Task: estimate the r²SCAN+rVV10 result for a surface O atom (bonded to 3 Pt, and to Si of the adsorbate; 0.2 Å above the adsorbate-free surface's top heavy atom) beside reacted SiMe3Cl (split into C3H9Si (on O) and Cl (on Pt)) on (2×2) phase of fcc-site O on Pt(111) at 1/4 ML coverage (areal coverage of 0.94 per square nanometer) (remark: other products may be lower).
Answer: min. O-Pt bond distance 2.13 Å, longest O–Pt bond length 2.19 Å and surface–adsorbate O–Si bond length 1.72 Å